HSE06 hybrid DFT predicts that SnB2TiO6 (R-3) has a calculated band gap of 3.1 eV.